Task: estimate the GGA-PBEsol result for FeCl2 (space group R-3m) (+1.5% biaxial strain in the (0001) plane, other dimensions held).
Answer: mean density of states in a window of roughly ±0.2 eV centred on E_F 0.818 states/eV per atom, avg. Fermi velocity v_F 1.487 10⁵ m/s, electron spin polarization in an energy window around E_F -100 % and maximum site-projected spin moment 3.428 μ_B
In the lab, unstrained FeCl2 (hexagonal, R-3m) shows an ordered moment of 4.4 μB (for Fe, neutron diffraction).

Task: estimate the r²SCAN result for Al2InGa3As6 (space group P31m) (remark: without LO-TO splitting).
Answer: top zone-centre optical mode 366 1/cm

Q: What does SCAN give for InSb (space group Immm) (remark: doubtful: it includes the strain energy of another functional's geometry)?
A: The formation energy per atom is 0.0 eV/atom.
In the lab, InSb (F-43m) shows a formation enthalpy of -7.44 kcal/mol (298 K).

Q: What does PBE+U give for BaP2V2O8 (space group P-3)?
A: The average volume per atom is 16 Å³ per atom.